First-principles data

NiPt2Te4 in C2/m, No. 12 was studied in DFT-r2SCAN, where its principal component of the electric field gradient at the nickel site equals -3.90 ×10²¹ V/m², its asymmetry parameter of the electric field gradient at Ni equals 0.63, its Ni quadrupolar coupling magnitude equals 15.3 MHz and its highest NQR transition frequency for Ni equals 8.12 MHz.
MgCoMnO4 in P2/m was studied in r2SCAN+U, where its stiffness matrix element C44 equals 83.1 GPa, its stiffness matrix element C55 equals 71.2 GPa, its stiffness matrix element C66 equals 64.2 GPa, its stiffness matrix element C15 equals -0.5 GPa, its stiffness matrix element C25 equals -3.2 GPa and its stiffness matrix element C35 equals -16.8 GPa.
Within r2SCAN shifted to the HSE06 gap, pyrochlore Y2Pt2O7 is found to have a RI (long-wavelength limit) of 2.36, an electronic contribution to the dielectric constant of 5.55, a n at 589 nm of 2.45, an Abbe number of 20, a direct absorption edge (α = 1 μm⁻¹) of 3.71 eV and a calculated optical absorption onset relative to Eg of 0.56 eV.
Er7C2NI12 in P-1 was studied in r2SCAN+rVV10, where its enthalpy of formation equals -1.53 eV atom⁻¹.
Within DFT-r2SCAN, Rh9Ir2Pd in P4/mmm, No. 123 is found to have a hyperbolic bandwidth of 0.00 eV and a mean imaginary part of the interband dielectric function from 800 to 2500 nm of 86.
Within DFT-r2SCAN, Mg2Cu3In in P6_3/mmc, No. 194 is found to have a free-carrier plasma energy without interband screening of 5.53 eV, a minimum unscreened plasma energy over polarizations of 4.97 eV, a lowest bulk plasmon energy of 12.11 eV, a −Re(ε)/Im(ε) at a wavelength of 633 nm of 0.53, a solar absorptance of an opaque sample of 28 % and a visible transmittance T_vis at a film thickness of 10 nm of 18 %.
yttrium oxyselenide (Y2O2Se) in P6_3/mmc, No. 194 was studied in DFT-r2SCAN, where its valence-band separation Ev1 − Ev2 equals 0.00 eV.
Sc6Au5 in Immm was studied in DFT-r2SCAN, where its plasma frequency equals 3.27 eV, its rms electron group velocity at EF equals 3.35 ×10⁵ m/s, its λ × ρ0 equals 17.0 ×10⁻¹⁶ Ω m², its smallest intraband plasma frequency equals 2.73 eV, its ωp,max equals 4.07 eV and its ρλ along the most favorable axis equals 11.8 ×10⁻¹⁶ Ω m².
C11H16ClNO3 in P-1, No. 2 was studied in DFT-HSE06, where its calculated band-gap energy equals 3.01 eV.
Within DFT-r2SCAN, Ta6CrRh in I4/mmm, No. 139 is found to have a σ_abs/V for a small spherical nanoparticle in water at λ = 400–700 nm of 13 μm²/μm³ and a σ_abs/V for a small spherical nanoparticle in water at λ = 700–1350 nm of 3.7 μm²/μm³.
Within DFT-r2SCAN, RbIn4 in I4/mmm (remark: metallic, and in good metals electrons carry most of the heat) is found to have a Wiedemann–Franz estimate of κe at T = 300 K of 32 W/m·K, a Pugh ratio (K/G) of 2.08, a compressional wave velocity of 2.94 km s⁻¹, a transverse elastic wave velocity vt of 1.59 km s⁻¹, an average speed of sound of 1.78 km s⁻¹, a Debye temperature TD of 168 K and a minimum lattice thermal conductivity κ_min of 0.35 W/m·K.
Ag2PO4 in P2_1/m, No. 11 was studied in DFT-r2SCAN, where its density of states at the Fermi level equals 0.25 per eV per atom.
BaAu2SnSe3S in P1 was studied in r2SCAN+rVV10, where its stiffness matrix element C11 equals 45.9 GPa, its stiffness matrix element C12 equals 23.5 GPa, its stiffness matrix element C13 equals 26.5 GPa, its stiffness matrix element C22 equals 47.0 GPa, its stiffness matrix element C23 equals 28.4 GPa and its stiffness matrix element C33 equals 53.7 GPa.
Cs3LaPm2S6 in C2/m, No. 12 was studied in r2SCAN+rVV10, where its nearest-neighbour bond length d(Pm–S) equals 2.85 Å, its nearest-neighbour bond length d(La–S) equals 2.90 Å and its nearest-neighbour bond length d(Cs–S) equals 3.47 Å.
Hg3GeO4 in P1, No. 1 was studied in DFT-HSE06, where its calculated band-gap energy equals 2.79 eV.
Within DFT-r2SCAN, CaFe6As4 in P-6m2, No. 187 is found to have an average Bader charge of Ca of 1.36 e, an average Bader charge of Fe of 0.43 e and an average Bader charge of As of -0.98 e.